Q: What does PBE0-D3(BJ)//ωB97X-D3(BJ) give for the gas-phase ion-pair formation e⁻ + SiH2(NEt2) → SiH(NEt2)⁺ + H⁻ + e⁻ (remark: not checked against measurements)?
A: The thermochemical threshold energy at 0 K is 9.27 eV.

Task: estimate the DD-r2SCAN result for Cd on Ga's site next to Si on Ga's site in wurtzite GaN in P63mc (net spin 1 μB at charge +1 and 0 μB at charge 0).
Answer: transition level above valence band (+1/0) 0.36 eV and transition level below conduction band (+1/0) 3.33 eV

Task: estimate the RPBE//rev-vdW-DF2 result for the reaction MoO2Br2(g) + 5 SiH3N(CH3)2(g) → MoSi2(s) + 5 CH3NCH2(g) + SiBr2(g) + 2 SiO(g) + 10 H2(g) (remark: this method missed its lab check, putting depositions too far uphill).
Answer: electronic reaction energy 8.00 eV, reaction free energy with each gas at 1 bar (200 °C) -0.50 eV, reaction free energy with each gas at 1 bar (300 °C) -2.00 eV and reaction free energy with each gas at 1 bar (400 °C) -3.52 eV

Q: What does harmonic transition-state theory on rev-vdW-DF2 give for the reaction of adsorbed N,N'-diisopropylacetamidinate with adsorbed NH3 to give adsorbed N,N'-diisopropylacetamidine and adsorbed NH2 on Cu(111) (HiPr-amd: N,N'-diisopropylacetamidine, iPr-amd: N,N'-diisopropylacetamidinate) (remark: this method missed its lab check on barriers)?
A: The log10 of the forward rate constant in s⁻¹ (200 °C, per site at unit coverages) is 3.9, the log10 of the forward rate constant in s⁻¹ (300 °C, per site at unit coverages) is 5.2, the log10 of the forward rate constant in s⁻¹ (400 °C, per site at unit coverages) is 6.1 and the log10 of the backward rate constant in s⁻¹ (300 °C, per site at unit coverages) is 9.0.

Q: What does HSE06 ΔSCF on r2SCAN+rVV10 geometries give for a C atom (in C4H8O; bonded to 3 H and C) of reacted butanal (turned into C4H9O2 (with OH from the slab, on Si)) on (101) surface of α-cristobalite SiO2 with a single-silanol density of 4.9 nm⁻² (coverage 0.61 per nm²) (remark: not checked against measurements; other products may be lower)?
A: The core-level C 1s binding-energy shift (relative to C bonded to 3 H and C in gaseous butanal) is -0.65 eV.

Task: estimate the BEEF-vdW + harmonic transition-state theory on rescaled rev-vdW-DF2 geometries and vibrations result for oxygen ingress at the (111) face of rhodium (the most weakly bound atom of an adsorbed layer of 10.6 O atoms/nm² (6 per cell), with the others left on the surface, from its most stable site on the surface to that up to 2.15 Å deep) (remark: not checked against measurements; the saddle leads to a state with a displaced host atom).
Answer: log10 of the rate constant in s⁻¹ (200 °C) -6.9, log10 of the rate constant in s⁻¹ (300 °C) -3.4 and log10 of the rate constant in s⁻¹ (400 °C) -1.0

Task: estimate the B2GP-PLYP-D3(BJ)//ωB97X-D3(BJ) result for the gas-phase ion-pair formation e⁻ + AlH2(NEtMe2) → AlH2⁻ + NEtMe2⁺ + e⁻ (remark: not checked against measurements).
Answer: thermochemical threshold energy at 0 K 7.81 eV

Q: What does DFT-LDA give for wurtzite AlN with Mg on 25% of the cation sites and Ta on 12.5% of the cation sites ((0001) film at -2% biaxial strain, one quasi-random Al30Mg12Ta6N48 cell, lowest unconstrained path found for polarization reversal in 48 formula units) (remark: not checked against measurements)?
A: The switching barrier is 67.0 meV per formula unit.